DFT results

When an O-site vacancy neighboring a substitutional Sr impurity at the Hf site in monoclinic hafnia (on the O site with 3 Hf neighbours at a mean 2.08 Å, net spin 0 μB at charge +2 and 1 μB at charge +1, in a metastable form at charge +1) is calculated with DD-r2SCAN + one-dimensional multiphonon theory with HSE06 coupling (remark: one charge is never the lowest (negative U); from an extrapolated curve; other routes probably dominate; such values missed their lab check badly, and real capture can be far faster), the electron capture cross-section σn at 300 K via direct multiphonon emission, defect charge q = +2 before capture is 6.6e-17 cm².

We ran HISS + one-dimensional multiphonon theory with HSE06 coupling on an O-site vacancy neighboring a substitutional N impurity at the O site in α-aluminum oxide [R-3c] (net spin 1 μB at charge +2 and 0 μB at charge +1, in a metastable form at charge +1) (remark: depends on where the coupling is taken; such values missed their lab check badly, and real capture can be far faster) and found that its direct MPE hole capture cross section at 300 K (initial charge +1) is 4e-19 cm².

We ran HISS + one-dimensional multiphonon theory with HSE06 coupling on a substitutional Pd impurity at the Ga site in zinc blende gallium(III) phosphide [F-43m] (net spin 1 μB at charge -2 and 0 μB at charge -3) (remark: such values missed their lab check badly, and real capture can be far faster) and found that its electron capture cross-section σn at 300 K via direct multiphonon emission, defect charge q = -2 before capture is 1.6e-18 cm².

We ran HSE06 + one-dimensional multiphonon theory on a substitutional Pt impurity at the Al site in 2H-aluminum nitride (net spin 1 μB at charge +2 and 2 μB at charge +1) (remark: from an extrapolated curve; other routes probably dominate; such values missed their lab check badly, and real capture can be far faster) and found that its direct MPE hole capture cross section at 300 K (initial charge +1) is 1.7e-21 cm², its direct MPE hole capture cross section at 150 K (initial charge +1) is 2.3e-22 cm², its direct MPE hole capture cross section at 450 K (initial charge +1) is 4e-21 cm², its direct multiphonon hole capture coefficient at 300 K for the defect in charge state +1 is 1.6e-14 cm³/s and its thermal activation energy of σp near 300 K, hole capture by the defect in charge state +1 is 0.06 eV.

When a substitutional Ag impurity at the Si site in 3C-silicon carbide [F-43m] (net spin 2 μB at charge -1 and 1 μB at charge -2) is calculated with DD-r2SCAN + one-dimensional multiphonon theory with HSE06 coupling (remark: the spin is unsure; from an extrapolated curve; such values missed their lab check badly, and real capture can be far faster), the electron capture cross-section σn at 300 K via direct multiphonon emission, defect charge q = -1 before capture is 4.7e-17 cm².

We ran HISS + one-dimensional multiphonon theory with HSE06 coupling on N on B's site in BN [F-43m] (net spin 1 μB at charge +1 and 0 μB at charge 0) (remark: depends on where the coupling is taken; such values missed their lab check badly, and real capture can be far faster) and found that its direct MPE hole capture cross section at 300 K (initial charge 0) is 5e-23 cm².

When an O interstitial neighboring a H interstitial defect in bixbyite indium(III) oxide [Ia-3] (net spin 1 μB at charge +2 and 0 μB at charge +1, in a metastable form at charge +1) is calculated with DD-r2SCAN + one-dimensional multiphonon theory with HSE06 coupling (remark: the pair isn't bound at some charges; the host also self-traps holes; the repulsion is overstated; such values missed their lab check badly, and real capture can be far faster), the direct MPE hole capture cross section at 300 K (initial charge +1) is 3.5e-20 cm².

When a F interstitial defect neighboring Pt at a substitutional site in diamond cubic silicon [Fd-3m] (net spin 1 μB at charge 0 and 0 μB at charge -1, in a metastable form at charge 0) is calculated with DD-r2SCAN + one-dimensional multiphonon theory with HSE06 coupling (remark: from an extrapolated curve; other routes probably dominate; such values missed their lab check badly, and real capture can be far faster), the electron capture cross-section σn at 300 K via direct multiphonon emission, defect charge q = 0 before capture is 1.6e-21 cm² and the direct MPE hole capture cross section at 300 K (initial charge -1) is 2.2e-18 cm².

We ran DD-r2SCAN + one-dimensional multiphonon theory with HSE06 coupling on a substitutional Rh impurity at the Ga site in zinc blende gallium(III) arsenide (net spin 2 μB at charge 0 and 3 μB at charge -1) (remark: the spin is unsure; the carrier changes its orbital on the way; other routes probably dominate; such values missed their lab check badly, and real capture can be far faster) and found that its electron capture cross-section σn at 300 K via direct multiphonon emission, defect charge q = 0 before capture is 3.5e-22 cm².

We ran HSE06 + one-dimensional multiphonon theory on W on In's site next to interstitial O in InGaZnO4 [P2/m] (with its cations ordered, on the In site with 6 O neighbours at a mean 2.19 Å, net spin 0 μB at charge +3 and 1 μB at charge +2, in a metastable form at charge +2) (remark: one charge is never the lowest (negative U); such values missed their lab check badly, and real capture can be far faster) and found that its electron capture cross-section σn at 300 K via direct multiphonon emission, defect charge q = +3 before capture is 1e-13 cm², its electron capture cross-section σn at 150 K via direct multiphonon emission, defect charge q = +3 before capture is 2.4e-13 cm², its electron capture cross-section σn at 450 K via direct multiphonon emission, defect charge q = +3 before capture is 6.1e-14 cm², its electron trapping coefficient at 300 K via direct multiphonon emission, trap charge state +3 prior to capture is 2.4e-06 cm³/s and its Eσ for electron capture near 300 K, initial charge state q = +3 is -0.03 eV.

When a substitutional Ge impurity at the Ga site neighboring a substitutional F impurity at the N site in wurtzite gallium(III) nitride (net spin 0 μB at charge +3 and 1 μB at charge +2) is calculated with r2SCAN + one-dimensional multiphonon theory with HSE06 coupling (remark: one charge is never the lowest (negative U); the pair isn't bound at some charges; one vibration describes it poorly; from an extrapolated curve; near or past the s-wave limit, so it only shows fast capture; such values missed their lab check badly, and real capture can be far faster), the electron capture cross-section σn at 300 K via direct multiphonon emission, defect charge q = +3 before capture is 4.1e-12 cm².

We ran r2SCAN + one-dimensional multiphonon theory with HSE06 coupling on a C vacancy neighboring N at a substitutional site in diamond (carbon) (net spin 2 μB at charge -1 and 1 μB at charge -2) (remark: other routes probably dominate; such values missed their lab check badly, and real capture can be far faster) and found that its electron capture cross-section σn at 300 K via direct multiphonon emission, defect charge q = -1 before capture is 1.5e-19 cm².